Calculated properties

Crystal & Symmetry & System & Method & Remark & Result \\
\hline
K$_4$Au$_7$Ge$_2$ & R-3m & geometry optimized at the r²SCAN level & PBEsol + Boltzmann transport with a constant relaxation time & the same calculation in r2SCAN missed its lab check on Hall coefficients for a constant mean free path & ordinary weak-field Hall coefficient at 295 K (negative if electron-like) (field along a) -2.77 ×10⁻¹⁰ m³/C; ordinary weak-field Hall coefficient at 295 K (negative if electron-like) (field along c) -21.0 ×10⁻¹⁰ m³/C; ordinary weak-field Hall coefficient at 295 K (negative if electron-like) (averaged over directions) -8.83 ×10⁻¹⁰ m³/C \\
YNi$_4$B & P6/mmm & geometry optimized at the r²SCAN level & r²SCAN + Boltzmann transport with a constant mean free path & this method missed its lab check; a component's sign depends on the scattering that is assumed; the bands' parts of the mean Hall coefficient nearly cancel, so unequal scattering could change even its sign; so anisotropic that a polycrystal's value can lie far from the mean & ordinary weak-field Hall coefficient at 295 K (negative if electron-like) (field along a) 0.743 ×10⁻¹⁰ m³/C; ordinary weak-field Hall coefficient at 295 K (negative if electron-like) (field along c) -0.503 ×10⁻¹⁰ m³/C; ordinary weak-field Hall coefficient at 295 K (negative if electron-like) (averaged over directions) 0.328 ×10⁻¹⁰ m³/C \\
LaCuAl3 & I4mm & r2SCAN structure & LAK + Boltzmann transport with a constant mean free path & the same calculation in r2SCAN missed its lab check & ordinary weak-field Hall coefficient at 295 K (negative if electron-like) (field along a) 4.22 ×10⁻¹⁰ m³/C; ordinary weak-field Hall coefficient at 295 K (negative if electron-like) (field along c) 4.22 ×10⁻¹⁰ m³/C; ordinary weak-field Hall coefficient at 295 K (negative if electron-like) (averaged over directions) 4.22 ×10⁻¹⁰ m³/C \\
Li$_2$Pd & P6/mmm & geometry optimized at the r²SCAN level & LAK + Boltzmann transport with a constant relaxation time & the same calculation in r2SCAN missed its lab check on Hall coefficients for a constant mean free path; the lattice has imaginary phonons at 295 K in one or more functionals; so anisotropic that a polycrystal's value can lie far from the mean & ordinary weak-field Hall coefficient at 295 K (negative if electron-like) (field along a) -0.971 ×10⁻¹⁰ m³/C; ordinary weak-field Hall coefficient at 295 K (negative if electron-like) (field along c) -0.447 ×10⁻¹⁰ m³/C; ordinary weak-field Hall coefficient at 295 K (negative if electron-like) (averaged over directions) -0.797 ×10⁻¹⁰ m³/C \\
Pd$_3$Bi$_2$S$_2$ & I2$_1$3 & geometry optimized at the r²SCAN level & LAK + Boltzmann transport with a constant mean free path & the same calculation in r2SCAN missed its lab check & ordinary weak-field Hall coefficient at 295 K (negative if electron-like) 4.56 ×10⁻¹⁰ m³/C \\
LiRhGa2 & Fm-3m & r2SCAN structure & r²SCAN with spin–orbit coupling + Boltzmann transport with a constant mean free path & the same calculation in r2SCAN missed its lab check & ordinary weak-field Hall coefficient at 295 K (negative if electron-like) 0.575 ×10⁻¹⁰ m³/C \\
ZrSi2-type HfSi$_2$ & - & at the r2SCAN equilibrium geometry, lattice constants ordered c < a < b & HSE06 + Boltzmann transport with a constant mean free path & the same calculation in r2SCAN missed its lab check; so anisotropic that a polycrystal's value can lie far from the mean & ordinary weak-field Hall coefficient at 295 K (negative if electron-like) (field along a) -20.3 ×10⁻¹⁰ m³/C; ordinary weak-field Hall coefficient at 295 K (negative if electron-like) (field along b) -6.40 ×10⁻¹⁰ m³/C; ordinary weak-field Hall coefficient at 295 K (negative if electron-like) (field along c) -22.0 ×10⁻¹⁰ m³/C; ordinary weak-field Hall coefficient at 295 K (negative if electron-like) (averaged over directions) -16.3 ×10⁻¹⁰ m³/C \\
LaIrSi3 & I4mm & r2SCAN structure & r²SCAN + Boltzmann transport with a constant mean free path & this method missed its lab check; the bands' parts of the mean Hall coefficient nearly cancel, so unequal scattering could change even its sign & ordinary weak-field Hall coefficient at 295 K (negative if electron-like) (field along a) 1.12 ×10⁻¹⁰ m³/C; ordinary weak-field Hall coefficient at 295 K (negative if electron-like) (field along c) 2.74 ×10⁻¹⁰ m³/C; ordinary weak-field Hall coefficient at 295 K (negative if electron-like) (averaged over directions) 1.66 ×10⁻¹⁰ m³/C \\
Li$_8$Pb$_3$ & R-3m & geometry optimized at the r²SCAN level & HSE06 + Boltzmann transport with a constant relaxation time & the same calculation in r2SCAN missed its lab check on Hall coefficients for a constant mean free path; so anisotropic that a polycrystal's value can lie far from the mean & ordinary weak-field Hall coefficient at 295 K (negative if electron-like) (field along a) -0.785 ×10⁻¹⁰ m³/C; ordinary weak-field Hall coefficient at 295 K (negative if electron-like) (field along c) 3.04 ×10⁻¹⁰ m³/C; ordinary weak-field Hall coefficient at 295 K (negative if electron-like) (averaged over directions) 0.492 ×10⁻¹⁰ m³/C \\
Li2AuSb & F-43m & r2SCAN structure & HSE06 + Boltzmann transport with a constant relaxation time & the same calculation in r2SCAN missed its lab check on Hall coefficients for a constant mean free path; its Fermi surface is small, so slight doping could change this greatly; the lattice has imaginary phonons at 295 K in one or more functionals & ordinary weak-field Hall coefficient at 295 K (negative if electron-like) 5.80 ×10⁻¹⁰ m³/C \\
fluorite-type PtGa2 & Fm-3m & r2SCAN structure & r²SCAN + Boltzmann transport with a constant relaxation time & this method missed its lab check on Hall coefficients for a constant mean free path & ordinary weak-field Hall coefficient at 295 K (negative if electron-like) 1.22 ×10⁻¹⁰ m³/C \\
PtHg & P4/mmm & geometry optimized at the r²SCAN level & PBEsol + Boltzmann transport with a constant mean free path & the same calculation in r2SCAN missed its lab check; the mean Hall coefficient's sign depends on the scattering that is assumed & ordinary weak-field Hall coefficient at 295 K (negative if electron-like) (field along a) -0.253 ×10⁻¹⁰ m³/C; ordinary weak-field Hall coefficient at 295 K (negative if electron-like) (field along c) 3.12 ×10⁻¹⁰ m³/C; ordinary weak-field Hall coefficient at 295 K (negative if electron-like) (averaged over directions) 0.873 ×10⁻¹⁰ m³/C \\
NiAsSe & P2$_1$3 & geometry optimized at the r²SCAN level & PBEsol + Boltzmann transport with a constant mean free path & the same calculation in r2SCAN missed its lab check; the mean Hall coefficient's sign depends on the scattering that is assumed & ordinary weak-field Hall coefficient at 295 K (negative if electron-like) 0.969 ×10⁻¹⁰ m³/C \\
Ta$_2$NiS$_5$ & Cmcm & structure optimized with r2SCAN, axes chosen so that c > b > a & r²SCAN + Boltzmann transport with a constant relaxation time & this method missed its lab check on Hall coefficients for a constant mean free path; without dispersion, so weakly bound layers or chains may lie too far apart; its Fermi surface is small, so slight doping could change this greatly; it has a gap, or nearly one, in some functional, so may be no metal; the mean Hall coefficient's sign depends on the scattering that is assumed; so anisotropic that a polycrystal's value can lie far from the mean; numerically unsure, as it hardly conducts in one direction & ordinary weak-field Hall coefficient at 295 K (negative if electron-like) (field along a) 84.8 ×10⁻¹⁰ m³/C; ordinary weak-field Hall coefficient at 295 K (negative if electron-like) (field along b) 508 ×10⁻¹⁰ m³/C; ordinary weak-field Hall coefficient at 295 K (negative if electron-like) (field along c) -364 ×10⁻¹⁰ m³/C; ordinary weak-field Hall coefficient at 295 K (negative if electron-like) (averaged over directions) 76.2 ×10⁻¹⁰ m³/C \\
Heusler Ni$_2$NbGa & - & geometry optimized at the r²SCAN level & r²SCAN with spin–orbit coupling + Boltzmann transport with a constant mean free path & the same calculation in r2SCAN missed its lab check; the lattice has imaginary phonons at 295 K in one or more functionals & ordinary weak-field Hall coefficient at 295 K (negative if electron-like) 3.01 ×10⁻¹⁰ m³/C \\
Zr$_5$Rh$_2$In$_4$ & Pbam & at the r2SCAN equilibrium geometry, lattice constants ordered c < a < b & r²SCAN with spin–orbit coupling + Boltzmann transport with a constant relaxation time & the same calculation in r2SCAN missed its lab check on Hall coefficients for a constant mean free path; so anisotropic that a polycrystal's value can lie far from the mean & ordinary weak-field Hall coefficient at 295 K (negative if electron-like) (field along a) -8.23 ×10⁻¹⁰ m³/C; ordinary weak-field Hall coefficient at 295 K (negative if electron-like) (field along b) -4.13 ×10⁻¹⁰ m³/C; ordinary weak-field Hall coefficient at 295 K (negative if electron-like) (field along c) -52.3 ×10⁻¹⁰ m³/C; ordinary weak-field Hall coefficient at 295 K (negative if electron-like) (averaged over directions) -21.5 ×10⁻¹⁰ m³/C \\
CaRh$_2$Si$_2$ & I4/mmm & geometry optimized at the r²SCAN level & r²SCAN with spin–orbit coupling + Boltzmann transport with a constant mean free path & the same calculation in r2SCAN missed its lab check; the mean Hall coefficient's sign depends on the scattering that is assumed & ordinary weak-field Hall coefficient at 295 K (negative if electron-like) (field along a) 2.11 ×10⁻¹⁰ m³/C; ordinary weak-field Hall coefficient at 295 K (negative if electron-like) (field along c) -4.27 ×10⁻¹⁰ m³/C; ordinary weak-field Hall coefficient at 295 K (negative if electron-like) (averaged over directions) -0.020 ×10⁻¹⁰ m³/C \\
TiP-type HfP & P6$_3$/mmc & geometry optimized at the r²SCAN level & LAK + Boltzmann transport with a constant mean free path & the same calculation in r2SCAN missed its lab check & ordinary weak-field Hall coefficient at 295 K (negative if electron-like) (field along a) -13.9 ×10⁻¹⁰ m³/C; ordinary weak-field Hall coefficient at 295 K (negative if electron-like) (field along c) -5.30 ×10⁻¹⁰ m³/C; ordinary weak-field Hall coefficient at 295 K (negative if electron-like) (averaged over directions) -11.0 ×10⁻¹⁰ m³/C \\
MgAgSb & F-43m & geometry optimized at the r²SCAN level & PBEsol + Boltzmann transport with a constant mean free path & the same calculation in r2SCAN missed its lab check; without dispersion, so weakly bound layers or chains may lie too far apart; the mean Hall coefficient's sign depends on the scattering that is assumed & ordinary weak-field Hall coefficient at 295 K (negative if electron-like) 0.772 ×10⁻¹⁰ m³/C \\
TaRuB & Pmma & r2SCAN structure, axes b < c < a & r²SCAN + Boltzmann transport with a constant relaxation time & this method missed its lab check on Hall coefficients for a constant mean free path; a component's sign depends on the scattering that is assumed; so anisotropic that a polycrystal's value can lie far from the mean & ordinary weak-field Hall coefficient at 295 K (negative if electron-like) (field along a) 0.331 ×10⁻¹⁰ m³/C; ordinary weak-field Hall coefficient at 295 K (negative if electron-like) (field along b) -9.89 ×10⁻¹⁰ m³/C; ordinary weak-field Hall coefficient at 295 K (negative if electron-like) (field along c) -1.73 ×10⁻¹⁰ m³/C; ordinary weak-field Hall coefficient at 295 K (negative if electron-like) (averaged over directions) -3.76 ×10⁻¹⁰ m³/C \\
Li$_2$La$_2$Si$_3$ & Cmcm & r2SCAN cell and atomic positions, with b > c > a & LAK + Boltzmann transport with a constant relaxation time & the same calculation in r2SCAN missed its lab check on Hall coefficients for a constant mean free path; the mean Hall coefficient's sign depends on the scattering that is assumed; so anisotropic that a polycrystal's value can lie far from the mean & ordinary weak-field Hall coefficient at 295 K (negative if electron-like) (field along a) -18.4 ×10⁻¹⁰ m³/C; ordinary weak-field Hall coefficient at 295 K (negative if electron-like) (field along b) 35.6 ×10⁻¹⁰ m³/C; ordinary weak-field Hall coefficient at 295 K (negative if electron-like) (field along c) 16.6 ×10⁻¹⁰ m³/C; ordinary weak-field Hall coefficient at 295 K (negative if electron-like) (averaged over directions) 11.3 ×10⁻¹⁰ m³/C \\
Mg$_3$Ru$_2$ & P4$_1$32 & geometry optimized at the r²SCAN level & HSE06 + Boltzmann transport with a constant relaxation time & the same calculation in r2SCAN missed its lab check on Hall coefficients for a constant mean free path; the mean Hall coefficient's sign depends on the scattering that is assumed & ordinary weak-field Hall coefficient at 295 K (negative if electron-like) -2.12 ×10⁻¹⁰ m³/C \\
CaCu$_5$ & P6/mmm & geometry optimized at the r²SCAN level & r²SCAN + Boltzmann transport with a constant mean free path & this method missed its lab check & ordinary weak-field Hall coefficient at 295 K (negative if electron-like) (field along a) -0.970 ×10⁻¹⁰ m³/C; ordinary weak-field Hall coefficient at 295 K (negative if electron-like) (field along c) -2.48 ×10⁻¹⁰ m³/C; ordinary weak-field Hall coefficient at 295 K (negative if electron-like) (averaged over directions) -1.47 ×10⁻¹⁰ m³/C \\
Li$_4$Ba$_3$Bi$_4$ & Immm & structure optimized with r2SCAN, axes chosen so that c > b > a & LAK + Boltzmann transport with a constant mean free path & the same calculation in r2SCAN missed its lab check; without dispersion, so weakly bound layers or chains may lie too far apart; so anisotropic that a polycrystal's value can lie far from the mean & ordinary weak-field Hall coefficient at 295 K (negative if electron-like) (field along a) 43.1 ×10⁻¹⁰ m³/C; ordinary weak-field Hall coefficient at 295 K (negative if electron-like) (field along b) 282 ×10⁻¹⁰ m³/C; ordinary weak-field Hall coefficient at 295 K (negative if electron-like) (field along c) 27.0 ×10⁻¹⁰ m³/C; ordinary weak-field Hall coefficient at 295 K (negative if electron-like) (averaged over directions) 117 ×10⁻¹⁰ m³/C \\